Simulation summary

The (100) surface of InGa₄As₅ (indium gallium arsenide) in Imm2 (6.2 Å thick layer) was studied in DFT-PBE, where its surface energy equals 0.56 J/m2.

Within DFT-PBEsol, Pd₂GeSi (100) in Pmn2₁ (6.9 Å thick layer) is found to have a surface energy of 1.46 J/m2.

Within rev-vdW-DF2, indium oxide (110) in C2/m (12.7 Å thick layer) (remark: doubtful: it includes the strain energy of another functional's geometry) is found to have a surface energy of 1.45 J/m2.

Within DFT-r2SCAN, intermetallic PtCuAl₄ (100) in I422 (9.2 Å thick layer) (remark: doubtful: it includes the strain energy of another functional's geometry) is found to have a surface energy of 1.37 J/m2.

The (112̄0) surface of In₄GaSb₅ (indium gallium antimonide) in R3m (4.6 Å thick layer) was studied in PET-OMAD-S (machine-learned potential), where its surface energy equals 0.38 J/m2.

Within SevenNet-l3i5 (machine-learned potential), the (10-10) surface of CuZn in R-3m (6.0 Å film) is found to have a surface energy of 1.07 J/m2.

Within MACE-MPA-0 (machine-learned potential), the (100) surface of TiMoN (titanium molybdenum nitride) in I4̄m2 (8.4 Å thick layer) is found to have a surface energy of 1.96 J/m2.

NiCoGeSi (100) in P2₁ (9.0 Å thick layer) was studied in DFT-PBEsol, where its surface energy equals 1.46 J/m2.

Within DFT-PBE, TiGeSi (010) in Imm2 (5.2 Å thick layer) is found to have a surface energy of 1.57 J/m2.

Na₄SbVAs₄ (010) in I222 (7.0 Å thick layer) was studied in DFT-PBE, where its surface energy equals 0.36 J/m2.

intermetallic MoCrAl (110) in I4mm (4.3 Å thick layer) was studied in DFT-PBE (remark: doubtful: it includes the strain energy of another functional's geometry), where its surface energy equals 2.15 J/m2.

SnPb₂Se₂Te (010) in Imm2 (12.4 Å thick layer) was studied in DFT-PBEsol, where its surface energy equals 0.18 J/m2.

Within DFT (LDA), Heusler Ni₂MnSb (110) in Fm3̄m (6.2 Å thick layer) is found to have a surface energy of 1.41 J/m2.

The (010) surface of orthorhombic MgSiN2 in Pna21 (16.2 Å film) was studied in rev-vdW-DF2 (remark: doubtful: it includes the strain energy of another functional's geometry), where its surface energy equals 2.27 J/m2.

GeSiO₄ (001) in P2₁/c (7.0 Å thick layer) was studied in DFT-PBEsol, where its surface energy equals 1.80 J/m2.

Within SevenNet-0 (machine-learned potential), β-lead fluoride (111) (6.9 Å thick layer) is found to have a surface energy of 0.19 J/m2.

Within PET-OMAD-S (machine-learned potential), the (110) surface of HfSnS₄ (hafnium tin sulfide) in Imma (7.7 Å thick layer) is found to have a surface energy of 0.46 J/m2.

The (010) surface of HfTiC in Cmmm (11.5 Å film) was studied in DFT-PBEsol, where its surface energy equals 2.70 J/m2.

Within DFT-PBE, In₂SbBi (112̄0) in R3m (7.2 Å thick layer) is found to have a surface energy of 0.31 J/m2.

The (100) surface of CsLiBr₂ (cesium lithium bromide) in P4/nmm (7.8 Å thick layer) was studied in PBE+D3 (remark: doubtful: it includes the strain energy of another functional's geometry), where its surface energy equals 0.29 J/m2.

Within SCAN, vanadium aluminum carbide MAX phase (112̄0) (5.8 Å thick layer) (remark: doubtful: it includes the strain energy of another functional's geometry) is found to have a surface energy of 2.99 J/m2.

Within DFT-r2SCAN, the (110) surface of TiNbRu2 in P4/mmm (8.6 Å film) is found to have a surface energy of 2.41 J/m2.

Within DFT-PBEsol, rhombohedral perovskite CuLaO₃ (112̄0) (11.0 Å thick layer) (remark: doubtful: the cells may differ in a second way, such as a distortion that only some of them made, so their differences needn't come from the stated change) is found to have a surface energy of 0.99 J/m2.

Within MEAM (force field), the (110) surface of Fe5CoNi4 in P2/m (8.5 Å film) is found to have a surface energy of 2.19 J/m2.